Simulation summary

GGA-PBE gives TiW3 (space group Fm-3m) a net magnetization of 0.00 μB/atom.